1. a-HfO2 with an OH site density of 6.7 sites/nm², reaction O-H* + Hf(NMe2)4 → O-Hf(NMe2)3* + HNMe2 (Hf(NMe2)4 = tetrakis(dimethylamido)hafnium), slab cell with a surface area of 1.19 nm²: ωB97M-V//r2SCAN+rVV10 (remark: r2SCAN+rVV10 missed its lab check on barriers; a lower path may exist; includes a rearrangement of the surface; one patch of a glass that a learned potential made) activation barrier relative to the adsorbed state 0.07 eV
2. bare Ru(0001), reaction MoCl5 → MoCl4* + Cl*, 1.01 nm² cell: RPBE//r2SCAN+rVV10 (remark: r2SCAN+rVV10 missed its lab check on barriers) activation barrier relative to the adsorbed state 0.11 eV, apparent activation energy relative to the separated reactants -2.89 eV
3. β-Si3N4(0001) with 6.0 OH and 6.0 NH per nm², carrying the product of Ru(dmbd)(CO)3 → Ru(dmbd)(CO)2* + CO, reaction Ru(dmbd)(CO)2* + H2 → Ru(dmbd)(CO)2(H2) (which leaves the surface), 1.50 nm² cell: HSE06-D3(BJ)//r2SCAN+rVV10 (remark: not checked against measurements; the saddle may be that of another motion; the slab has a lower form) activation barrier relative to the adsorbed state 0.46 eV, apparent activation energy relative to the separated reactants 0.36 eV
4. Ge(110)-H surface, reaction SiH4(g) + H* → SiH3* + H2(g) (exchange with a surface group; the molecule's Si atom gives one of its own H atoms to the leaving group, and takes the surface's) at a surface Ge atom, lateral cell area of 1.36 nm²: ωB97M-V//r2SCAN+rVV10 (remark: not checked against measurements; a lower path may exist) Ea from the adsorbed state 2.48 eV, TS energy vs. separated reactants 2.32 eV, reverse activation energy from the adsorbed products 2.55 eV, effective energy barrier including the desorption step (largest climb from any state to any later state) 2.48 eV
5. hydroxylated low-cristobalite SiO2(101) with 4.9 non-geminal silanols per nm², etch step (*O)2Si(OH)2 + H2O(g) + H2O(g) → (*O)Si(OH)3 + *OH + H2O(g) (H2O breaking the Si-O back bond, with a second H2O as the proton's relay; once the site has reacted with 1 H2O), A = 1.63 nm² per surface cell: HSE06-D3(BJ)//r2SCAN+rVV10 (remark: r2SCAN+rVV10 missed its lab check on barriers; a higher saddle may lie on the way) Ea from the adsorbed state 1.38 eV, ETS relative to the separated reactants -0.01 eV, reverse activation energy from the adsorbed products 0.76 eV
6. bare amorphous Al2O3, ligand transfer O* + SiF4 → O-SiF3* + F*, which hands F to a top Al atom (originally bonded to 3 O), 1.11 nm² cell: ωB97M-V//r2SCAN+rVV10 (remark: not checked against measurements; one patch of a glass that a learned potential made; the saddle may be that of another motion) Ea from the adsorbed state 0.00 eV, ETS relative to the separated reactants -2.08 eV, reverse activation energy 0.04 eV, overall activation barrier (maximum energy increase from any state to a subsequent one) 0.00 eV
7. otherwise H-terminated Ge(001)-(2×1) with a top layer of Si, reaction Cl* + H* → HCl(g) (recombinative desorption) with one atom from each of two neighbouring top atoms that aren't dimerised (SiH-Cl and SiH-H), lateral cell area of 2.56 nm²: HSE06-D3(BJ)//r2SCAN+rVV10 (remark: r2SCAN+rVV10 missed its lab check on barriers; a lower path may exist) activation energy Ea 2.20 eV, reverse activation energy from the adsorbed products 1.35 eV
8. bare (100) face of TiN, reaction MoCl5 → MoCl5* (between the inhibitors) at a full inhibitor layer of benzotriazole (bound by benzotriazole → C6H4N3* + ½ H2; 5.0 per nm²), less one molecule per cell,, slab cell with a surface area of 1.78 nm²: rev-vdW-DF2//r2SCAN+rVV10 (remark: not checked against measurements; its electronic state is in doubt; the adsorbed precursor is ionized, so this holds only at about one per cell; the top may be a constrained point on the way into the layer) activation barrier relative to the adsorbed state 1.66 eV